* c-BAs (110), 16.9 Å film: DFT (PBE) EA 4.55 eV
* monoclinic In4Ga2TeSe5 in Cm, 2D form, 2 layers: PBE+D3(BJ) EA 4.52 eV
* MgAu2SiS4 in Pmn21, sheet, 2 layers: PBE+D3(BJ) EA 3.55 eV
* t-HfO2 (100), 14.4 Å film: rev-vdW-DF2 EA 2.38 eV [experiment: HfO2 (phase not stated): electron affinity = 2.7 eV]
* galena (PbS), (001) slab, 12.1 Å film: DFT (PBE) EA 3.14 eV [experiment: PbS (Fm-3m): electron affinity = 4.6 eV (300 K)]
* rhombohedral BaSnF6 (11-20) in R-3, 3.8 Å film: DFT (PBE) EA 3.48 eV
* 1T-HfSe2 in P-3m1, sheet, 5 layers: PBE0@PBE EA 4.47 eV
* wurtzite ZnTe (10-10) in P63mc, 11.1 Å film: PBE+D3(BJ) EA 3.06 eV [experiment: ZnTe (zincblende, F-43m): electron affinity = 3.53 eV (300 K)]
* wurtzite AlAs (11-20), 8.0 Å film: HSE06 hybrid DFT EA 3.63 eV [experiment: AlAs (zincblende, F-43m): electron affinity = 3.5 eV (298 K)]
* rhombohedral GeCr2SiTe6 in R3, 2D form, 4 layers: vdW-DF2 EA 4.64 eV
* alpha-PbO2-type SnO2 (001), 5.3 Å film: r2SCAN meta-GGA EA 6.20 eV [experiment: SnO2 (P42/mnm): electron affinity = 4.9 eV]
* rhombohedral SrCdF4 (11-20) in R-3m, 5.9 Å film: DFT (PBEsol) EA 2.65 eV
* rhombohedral Hg2Zn2Se2TeS (11-20) in R3m, 6.4 Å film: DFT-LDA EA 4.54 eV
* orthorhombic SrCu2O3 (100) in Cmmm, 3.9 Å film: WC EA 4.46 eV
* InP, slab model of the (110) surface, about 8 Å thick: RPBE+D3 EA 3.76 eV
* CsCNS, slab model of the (100) surface, about 8 Å thick: HSE06@PBE EA 1.18 eV
* HInO2 in Pmn21, (100) surface, 6.7 Å film: DFT (PBE) EA 5.08 eV
* trigonal HfSeS in P3m1, 2D form, 1 layer: LAK EA 4.86 eV
* monoclinic MgCd3S2Se2 (010) in Cm, 4.2 Å film: DFT (PBEsol) EA 3.74 eV
* zinc-blende BP in F-43m, (110) surface, 6.4 Å film: DFT (PBE) EA 5.14 eV
* BiSbSeTe2, neutral Te vacancy (site 4 of 4) in a sheet, 20-atom cell: HSE06@PBE (remark: doubtful) EA 4.30 eV
* rhombohedral SnGe4STe4 (11-20) in R3m, 8.4 Å film: WC EA 4.02 eV
* In3PAs2 in Imm2, (100) surface, 4.3 Å film: HSE06 hybrid DFT EA 3.32 eV
* monoclinic CuGaSSe (010) in Cc, 11.5 Å film: DFT (PBEsol) EA 4.19 eV
* wurtzite AlP (11-20), 9.7 Å film: DFT-LDA EA 4.18 eV
* orthorhombic Sb2Se3 in Pnma, 2D form, 1 layer: DFT-LDA EA 4.51 eV [experiment: Sb2Se3 (Pnma): electron affinity = 4.15 eV]
* SiS2, 2D form: r2SCAN meta-GGA EA 3.03 eV
* tetragonal BVS4 (100) in I-4, 5.0 Å film: r2SCAN meta-GGA EA 5.33 eV
* monoclinic NaOH (010), 5.1 Å film: DFT (PBEsol) EA 1.69 eV
* rhombohedral Sb2SeTe2 in R-3m, 2D form, 1 layer: r2SCAN+rVV10 (remark: doubtful) EA 4.06 eV
* 1T-HfS2, 2D form, 3 layers: PBE0@PBE EA 4.54 eV
* Ge in Ia-3, (110) surface, 7.4 Å film, hydrogen-capped: BLYP EA 3.77 eV